Computed values

crystal  symmetry  system  functional  remark  result
ordered Mg0.5Zn0.5O  No. 26  Ru incorporated on the Mg sublattice, ordered alloy  DD-RSH-CAM  -  Ru–O nearest-neighbour bond length for charge 0 2.11 Å; Δr(Ru) from the lattice site, q = 0 0.11 Å
antipolar orthorhombic (Pbca) HfO2 with La on 6.25% of the cation sites and compensating vacancies on 1.56% of the O sites  -  clamped to the polar phase's (001) plane at +1% biaxial strain, in its own lowest orientation, one quasi-random Hf30La2O63 cell  GGA-PBEsol  not checked against measurements  smallest of the three pseudocubic lattice parameters 4.990 Å; intermediate pseudocubic lattice parameter 5.094 Å; max(apc, bpc, cpc) 5.312 Å
monoclinic HfO2  -  H interstitial neighboring Sn incorporated on the Hf sublattice, spin state with total moment 0 μB for defect charge +1 and 1 μB for defect charge 0  HISS  one charge is never the lowest (negative U); from an extrapolated curve; such barriers missed their lab check, and real ones can be far lower  classical barrier to electron trapping by the defect in charge state +1, from configuration-coordinate curves 0.00 eV
MgZnSe2  P-4m2  Au on Mg's site, an ordered alloy  HSE06  -  Au–Se nearest-neighbour bond length for charge +1 2.52 Å; Δr(Au) from the lattice site, q = +1 0.03 Å; Au–Se nearest-neighbour bond length for charge -1 2.57 Å; Δr(Au) from the lattice site, q = -1 0.04 Å
CH2CO adsorbed on Si-terminated MnP-type RhSi(011) (axes b < a < c) precovered with 15.2 Si per nm²  -  1.58 nm² cell  RPBE//rev-vdW-DF2  the same calculation in rev-vdW-DF2 missed its lab check on clean surfaces  Ead (negative = bound) -1.28 eV; adsorption energy difference from the bare surface (positive if weaker) -0.41 eV
amorphous In-Ga-Zn oxide (In:Ga:Zn = 3:2:1)  -  O atom (bonded to 4 In; to 3 In without the defect; 2.81 Å from the defect) at an O vacancy holding one H (charge -1; as H on metal; the missing O was bonded to 2 In, 1 Ga and 1 Zn; nearest metals Ga at 1.9 Å, Zn at 2.1 Å, In at 2.2 Å, In at 2.4 Å and In at 3.6 Å)  r²SCAN  not checked against measurements; a learned potential made the glass; it may ionize in a larger cell; metals trap two of the electrons, and in HSE06 such forms are almost never as stable as charge +1; without the cell's charged background, about 0.2 eV higher per unit of positive charge; with the core hole its sign may differ  initial-state O 1s core-level shift (CLS) from the mean O binding energy in the defect-free film 0.42 eV; initial-state ΔBE(O 1s) vs. the same atom without the defect 0.46 eV
adsorbate-free α-Al2O3(0001)  -  band of the antisymmetric Si-C stretch of CH3 bonded to Si (mixed with the rock of CH3 bonded to Si; the lower in wavenumber of 2 such; one mode per cell) at the reacting site after the step SiMe2(NMe2)2 → SiMe2(NMe2)* + NMe2*, slab model with a cell area of 1.4 nm²  r²SCAN+rVV10  such values missed their lab check in r2SCAN+rVV10; other bonds also changed, which the equation doesn't show; the product may have lower forms  vibrational frequency in the harmonic approximation 698 cm^-1
amorphous InGaZnO4 with 6.9 OH/nm²  -  band of the Si-H stretch of SiH3 bonded to O (the 3rd highest in wavenumber of 3 such; one mode per cell) at the reacting site before the step O-SiH3* + H2O → O-SiH2(OH)* + H2 (earlier: SiH3(NiPr2) binds at O-H and loses NiPr2 as HNiPr2), slab model with a cell area of 1.2 nm²  GGA-PBEsol  one small patch, and a learned potential made the glass  average length of the stretching bonds 1.517 Å